r2SCAN meta-GGA gives orthorhombic Sc4NiGe8 [Pmm2] an E_f of -0.58 eV per atom.
r2SCAN+rVV10 gives orthorhombic K2Zn3GeP4 [C222] an E_f of -0.39 eV per atom.